Simulation summary

V5Si [Cmmm, No. 65] by r²SCAN → minimum V–V interatomic distance 2.51 angstrom, nearest-neighbour V–Si distance 2.57 angstrom
In4AgBa5 [P4/mmm, No. 123] by r²SCAN → ε_2^inter(3 eV) 4.7, ε_2^inter(5 eV) 3.6
In3ZnRh2Mg3 [P-62m, No. 189] by r²SCAN → bare conduction-electron plasma energy E_p 4.93 eV, unscreened plasma energy (minimum over polarisation directions) 4.74 eV, lowest plasmon energy ħω_pl 12.57 eV, −ε_1/ε_2 at 633 nm 0.58, solar absorptance of an opaque sample 31 %, visible light transmission (VLT) through a 10 nm film 28 %
Sc2CeCs2S6 [C2/m, No. 12] by r2SCAN+rVV10 → average Bader volume of Cs 36.3 Å^3, average Bader volume of Ce 18.2 Å^3, average Bader volume of Sc 10.3 Å^3, average Bader volume of S 31.8 Å^3
TlFr5F6 [C2/m, No. 12] by r²SCAN → mean atomic volume 27.9 Å^3/atom
PaF5 [I4/m, No. 87] by HSE → calculated E_g 6.57 eV
Ni8Mg [I4/mmm, No. 139] by r²SCAN → bare conduction-electron plasma energy E_p 5.21 eV, lowest plasmon energy ħω_pl 10.76 eV, −ε_1/ε_2 at 633 nm 0.60, solar absorptance of an opaque sample 30 %, visible light transmission (VLT) through a 10 nm film 22 %, width of the hyperbolic region 0.00 eV
Rh2Co3Se8 [C2/m, No. 12] by r²SCAN → mean net atomic charge of Co from Bader analysis 0.63 e, mean net atomic charge of Rh from Bader analysis 0.27 e, mean net atomic charge of Se from Bader analysis -0.30 e
Sc6As5P [C2/m] by HSE → calculated E_g 0.00 eV
Mn4ScP2 [P42/mnm, No. 136] by r²SCAN → mean imaginary part of the interband dielectric function from 800 to 2500 nm 32
Ca3Cr2Si3O12 [Ia-3d] by r2SCAN+U → O quadrupolar coupling constant C_Q (absolute value) 4.24 MHz, highest ν_NQR(O) 1.21 MHz
RhNiNb2 [P4/mmm, No. 123] by r²SCAN → bare conduction-electron plasma energy E_p 6.54 eV, unscreened plasma energy (minimum over polarisation directions) 6.46 eV, lowest plasmon energy ħω_pl 13.47 eV, −ε_1/ε_2 at 633 nm 0.39, solar absorptance of an opaque sample 32 %, visible light transmission (VLT) through a 10 nm film 17 %
BaSrMnSe3 [Pnma] by r2SCAN+rVV10 → E_above_hull 21 meV/atom, cohesive energy E_c 4.52 eV/atom, volumetric mass density 5.04 g/cm^3
ZrCuRbS3 [Cmcm, No. 63] by r²SCAN → Cu quadrupolar coupling constant C_Q (absolute value) 4.14 MHz, highest ν_NQR(Cu) 2.13 MHz, Zr-site V_zz 2.37 ×10²¹ V/m², EFG asymmetry parameter η at the Zr site 0.14, Zr quadrupolar coupling constant C_Q (absolute value) 10.1 MHz, highest ν_NQR(Zr) 3.02 MHz
Sr2GeSi2 [C2/m, No. 12] by r²SCAN → colour parameter L* 70, CIELAB a* (+ red, − green) -1, b* coordinate in CIELAB colour space -1, CIE 1976 a,b chroma 1
C9H11BrN2O3 [P-1, No. 2] by r2SCAN+rVV10 → incompressibility 15 GPa